At the HSE06 level, an O vacancy near the interface of Al2O3 on In-terminated InP(001) (3.5 Å into the amorphous Al2O3 from interface 1, the upper cation-terminated (001) face of InP against Al2O3, at a site bonded to 3 Al) (remark: one site in one model) shows a total spin magnetic moment (q = 0) of 0.00 μB and a shortest Al···Al separation across the vacancy, charge state 0 of 2.77 Å.